First-principles data

compound; symmetry; functional; shear modulus G [GPa]; elastic modulus [GPa]; Poisson ratio; D_calc [g cm⁻³]; bulk modulus [GPa]; universal anisotropy index A^U
Pt2TmB; P6222, No. 180; DFT (r2SCAN); 56.2; 153; 0.36; 14.9; 180; 0.07